Computed values

Formula & Space group & System & Theory & Remark & Result \\
\hline
gas-phase dissociative electron attachment e⁻ + InMe2(SMe) → InMe2 + SMe⁻ & - & - & r2SCAN-D4//ωB97X-D3(BJ) & not checked against measurements & thermochemical threshold energy at 0 K 1.30 eV \\
layered hexagonal ZnO co-doped with 25 cat% Na and 25 cat% Ga, held flat & - & fully relaxed, single Zn$_{24}$Na$_{12}$Ga$_{12}$O$_{48}$ SQS & LDA & not checked against measurements & energy relative to the wurtzite phase 43.6 meV per formula unit \\
β-Si3N4(0001) with 6.0 OH and 6.0 NH per nm² & - & reaction N-H* + Hf(OiPr)4 → N-Hf(OiPr)3* + iPrOH (Hf(OiPr)4 = tetraisopropoxohafnium), 1.50 nm² cell, gas at 10 Pa & transition-state theory on r2SCAN+rVV10 & this method missed its lab check on sticking probabilities; a lower path may exist; the slab has a lower form; with estimated vibrations & log10 of the net rate per site in s⁻¹, ignoring competing reactions (150 °C) -1.2; log10 of the net rate per site in s⁻¹, ignoring competing reactions (250 °C) -0.4; log10 of the net rate per site in s⁻¹, ignoring competing reactions (350 °C) -1.1; log10 of the net rate per site in s⁻¹, ignoring competing reactions (450 °C) -1.6 \\
gas-phase reaction Pb(NEtMe)4 → Pb(NEtMe)3 + NEtMe & - & - & a collision-limit estimate on PBE0-D3(BJ) & not checked against measurements & log10 of an upper bound on the high-pressure rate constant in s⁻¹ (200 °C) 12.0 \\
amorphous In-Ga-Zn oxide (In:Ga:Zn = 2:1:1) & - & O atom (bonded to 1 In, 2 Ga and 1 Zn at 1.88 to 2.28 Å), defect-free, quenched sample 3 & r2SCAN with semicore states & such values missed their lab check; a learned potential made the glass & quadrupole coupling C_Q of ¹⁷O 2.79 MHz \\
amorphous SiO$_2$ bearing 4.1 OH groups per square nanometer & - & Cl atom (in Cl2HSi; bonded to Si; one of 2 alike) of the adsorbed product of the step O-H* + SiHCl3 → O-SiHCl2* + HCl, θ = 0.69 nm⁻² & PBEsol ΔSCF on r2SCAN+rVV10 geometries & not checked against measurements; one small patch, and a learned potential made the glass; the surface is metastable, as it has a lower form; the product may have lower forms & core-level Cl 2p3/2 binding-energy shift (relative to Cl bonded to Si in gaseous SiHCl3) -0.49 eV \\
gas-phase reaction SiH3OH → SiH2O + H2 & - & - & CCSD(T)//PBE0-D3(BJ) & the same calculation in ωB97M-V missed its lab check on main-group barriers & activation enthalpy at 298 K (one step) 274.8 kJ/mol \\
the reaction CH3CH(CH3)C(CH3)CH3* → CH3C(CH3)C(CH3)CH3* + H* on Al-terminated RuAl(100) & - & - & harmonic transition-state theory on rev-vdW-DF2 & this method missed its lab check on barriers & log10 of the forward rate constant in s⁻¹ (200 °C) 3.6; log10 of the forward rate constant in s⁻¹ (300 °C) 5.3; log10 of the forward rate constant in s⁻¹ (400 °C) 6.5; log10 of the backward rate constant in s⁻¹ (300 °C, per site at unit coverages) 8.4 \\
an extra Au atom in hydrogenated amorphous silicon, with 10% H & - & mean over cells' lowest sites & DD-PBE0 on r2SCAN geometries & not checked against measurements; a learned potential made the glass & transition level above valence band (+1/-1) 0.59 eV \\
Si(100)-(2×1), with one H on each dimer atom & - & C atom (in C5H6F3O2; bonded to H and 2 C) of reacted trifluoroacetylacetone (enol) (turned into C5H6F3O2 (with H from the slab, on Si)), coverage 0.85 per nm² & r2SCAN ΔSCF on r2SCAN+rVV10 geometries & not checked against measurements; other products may be lower & core-level C 1s binding-energy shift (relative to C bonded to H and 2 C in gaseous Htfac) -2.04 eV; initial-state part of the C 1s shift (relative to C bonded to H and 2 C in gaseous Htfac) -0.74 eV; final-state (screening) part of the C 1s shift (relative to C bonded to H and 2 C in gaseous Htfac) -1.30 eV \\
aqueous-phase Si–H scission of SiF$_3$-H by HF & - & 3 additional explicit water molecules, 1 M etchant, associative mechanism & LC-ωPBE-D3(BJ)/SMD//B3LYP-D4 & this method missed its lab check; the change with temperature is unreliable & log10 of the Eyring rate per bond in s⁻¹ (80 °C, 1 mol/L of etchant) 4.3 \\
free pair of neutral manganese and cadmium atoms & - & pair energy minus the sum of the isolated-atom energies, lowest state found & scalar-relativistic PBE0 & not checked against measurements & interaction energy (1.3 Å apart) 43.73 eV; interaction energy (1.4 Å apart) 30.13 eV; interaction energy (1.5 Å apart) 20.58 eV; interaction energy (1.6 Å apart) 14.04 eV; interaction energy (1.8 Å apart) 6.695 eV; interaction energy (2 Å apart) 3.325 eV \\
gaseous Al(CF3)2 & - & name: bis(trifluoromethyl)aluminium & ωB97M-V//ωB97X-D3(BJ) & - & root-mean-square radius of the extra electron's orbital in the relaxed anion 1.9 Å \\
C_i near the SiO$_2$/4H-SiC(11-20) interface & - & 0.8 Å into the amorphous SiO2 from interface 1, bonded to 1 C + 1 O at charge +2, bonded to 1 C + 1 O + 1 Si at charge 0 & HISS & one site in one model; the same calculation in HSE06 missed its lab check & effective correlation energy U (charge +1) -1.37 eV \\
amorphous GaZnO_x (Ga/Zn = 1/2) & - & Zn atom (bonded to 4 O; 2.48 Å from the defect) at interstitial H (charge +1; as a hydroxyl; nearest metals Zn at 2.5 Å, Zn at 2.7 Å, Zn at 2.8 Å, Ga at 2.8 Å and Ga at 3.1 Å) & r2SCAN & such values missed their lab check; a learned potential made the glass; includes a lasting rearrangement of the glass & quadrupole coupling C_Q of ⁶⁷Zn 16.0 MHz; field-gradient asymmetry η 0.16 \\
substitutional N on the O site in amorphous In-Ga-O (In:Ga = 2:1) & - & site: O, original bonds: In 2.08/2.14/2.15/2.40 Å, Fermi level: CBM, reference states: ½N$_2$ and ½O$_2$ & DD-PBE0 & a learned potential made the glass; not checked against measurements, and a related check on crystals missed; a single hole may be bound too weakly; one site in one model & formation energy (charge 0) 4.77 eV \\
zinc-blende GeSi & F-43m & Au on Ge's site, ordered model, charge -1, no free-carrier scattering, 1e20 defects/cm³ & HSE06 (partly with r2SCAN force constants) + T-matrix and Boltzmann transport & the same calculation in r2SCAN missed its lab check on dopants that give free carriers; rough, as its electronic state depends on the k-points; the real, disordered material conducts heat much less well; the force constants are rough & lattice thermal conductivity at 300 K (free paths limited by boundaries to 20 nm) 6.94 W/(m K); lattice thermal conductivity at 300 K (free paths limited by boundaries to 100 nm) 12.2 W/(m K); lattice thermal conductivity at 300 K (free paths limited by boundaries to 1000 nm) 17.0 W/(m K) \\
TiN(100) (clean surface) & - & intact adsorbed NF3, θ = 0.86 nm⁻² & r2SCAN on r2SCAN+rVV10 geometries & at best metastable, as a reacted form is lower & work function with the adsorbate 2.74 eV \\
β-MoSi$_2$ & - & tin-for-silicon substitution (Sn$_\text{Si}$), atoms exchanged with reservoirs of the pure elements & HSE06 & an unsure finite-size correction; not checked against measurements & formation energy with Fermi level in mid gap 2.14 eV; most stable charge with Fermi level in mid gap 0.00 e; formation energy with Fermi level at valence band top (charge 0) 2.14 eV \\
gas-phase DEA pathway from CHF$_2$CF$_2$CHF$_2$ to the fragment anion CHF$_2$⁻ and its neutral counterpart CHF$_2$CF$_2$ & - & parent molecule: 1,1,2,2,3,3-hexafluoropropane & B2GP-PLYP-D3(BJ)//ωB97X-D3(BJ) & not checked against measurements & thermochemical threshold energy at 0 K 3.23 eV \\
the reaction Ru(tmm)(CO)* → Ru(CO)* + tmm* on Ru(10-11) & - & tmm: trimethylenemethane & rev-vdW-DF2 & this method puts whole depositions too far uphill & reaction energy (each species adsorbed separately) -0.12 eV \\
monoclinic ZrO2 & P21/c & interstitial Zr, charge +2, atom: Zr with 7 O at 2.12 to 2.48 Å and 2 Zr at 2.56 to 2.82 Å, part of the defect & r2SCAN & - & Bader charge of Zr (ground state) 1.97 e; change in the Bader charge of Zr (from the perfect crystal) -0.69 e \\
HfRhSn & P-62c & r2SCAN-relaxed structure & LAK + Boltzmann transport with a constant mean free path & the same calculation in r2SCAN missed its lab check; so anisotropic that a polycrystal's value can lie far from the mean & apparent carrier density from the size of the mean Hall coefficient at 295 K 0.471 ×10²² cm⁻³; Hall mobility at 295 K per nm of mean free path 3.60 cm²/(V s) \\
the reaction CHCHCCO* → C2H2* + CCO* on Cu(111) & - & - & harmonic transition-state theory on r2SCAN+rVV10//rev-vdW-DF2 & the same calculation in rev-vdW-DF2 missed its lab check on barriers & log10 of the forward rate constant in s⁻¹ (200 °C) 0.2; log10 of the forward rate constant in s⁻¹ (300 °C) 2.4; log10 of the forward rate constant in s⁻¹ (400 °C) 3.9; log10 of the backward rate constant in s⁻¹ (300 °C, per site at unit coverages) 2.2 \\